| formula | system | functional | remark | result |
|---|---|---|---|---|
| aqueous-phase germanium–silicon bond oxidation of GeH<sub>2</sub>(SiH<sub>3</sub>)-SiH<sub>3</sub> (a model cluster for SiGe) with H<sub>2</sub>O<sub>2</sub> as the oxidant and F⁻ present | multi-step oxidation pathway, 3 extra explicit waters, 1 mol L⁻¹ pre-associated etchant | ωB97M-V/C-PCM//B3LYP-D4 | this method missed its lab check | Gibbs energy of the fourth transition state relative to the separated reactants (Ge-O forms, O-O breaks and H transfer, 25 °C) 92.0 kJ/mol; ΔG<sub>PC</sub> relative to isolated reactants (T = 25 °C) -382.8 kJ mol⁻¹ |
| the aqueous cleavage of the Si-N bond of Si(NH2)2(OH)-NHSiH3 (a cluster model of silicon nitride) by NH2OH (by its O) | 3 further explicit waters, etchant at 1 mol/L, associative path | ωB97M-V/SMD//B3LYP-D4 | this method missed its lab check | ΔG(TS4) vs. separated reactants (Si–N cleavage, 25 °C) 38.1 kJ mol⁻¹; ΔG<sub>PC</sub> relative to isolated reactants (T = 25 °C) -25.9 kJ mol⁻¹ |